Simulation summary

With r²SCAN, we obtain for AgGaS2 in P3m1 (+1.5% uniaxial strain along [11-20]) a calculated E_g (direct) of 1.358 eV. Experimentally, unstrained AgGaS2 (chalcopyrite, I-42d) has a band gap of 2.64 eV.